{"formula": "rhombohedral intermetallic CaLa3Al8", "sg": "R3m, #160", "xc": "r2SCAN", "maximum ρλ over the transport axes [×10⁻¹⁶ Ω m²]": 21.9}
{"formula": "rhombohedral intermetallic Y3Rh8Cu", "sg": "R3m, #160", "xc": "r2SCAN", "maximum ρλ over the transport axes [×10⁻¹⁶ Ω m²]": 15.2}